We ran DFT-HSE06 on the (11-20) surface of InAl3As2Sb2 in P3m1 (10.6 Å film) and found that its specific surface energy is 0.42 J/m².
We ran DFT-HSE06 on a (010) slab of monoclinic Ag2Cu3In in Cm (9.1-Å-thick slab) and found that its work function φ is 4.05 eV.
We ran HSEsol+SOC on a thin (10-10)-oriented layer of Hf2AlB6 (approximately 9 Å in thickness, {11-20}-oriented in the parent hexagonal frame, zirconium in place of the outermost hafnium) and found that its calculated band-gap energy is 0.00 eV.
We ran DFT-PBEsol on a (010) slab of orthorhombic Au3Ag4 in Immm (4.1-Å-thick slab) (remark: doubtful) and found that its density of states N(E) averaged over approximately E_F ± 0.2 eV is 0.326 states/eV per atom.
When the N_O defect in monoclinic AuO in P21/c (1 out of 16) is calculated with PBE0, the calculated maximum bandgap in the neighbourhood of the Fermi energy is 1.601 eV, the calculated energy separation between the highest filled and lowest empty states is 1.601 eV, the net μ_spin per cell is 1 μB and the maximum spin magnetic moment on a single atom is 0.663 μB.
When the (111) surface of Ca2Rh6B in Fm-3m (9.3 Å film) is calculated with DFT-r2SCAN, the specific surface energy is 1.59 J/m².
We ran PET-OMAD-S (machine-learned potential) on rhombohedral Y5Sc3As2P6 in R-3m and found that its heat of formation is -1.59 eV atom⁻¹.
We ran optB88-vdW on Zn substituting for Co in CoAsO4 in Pnc2 (1 in 4) and found that its net μ_spin per cell is 1 μB and its maximum spin magnetic moment on a single atom is 0.262 μB.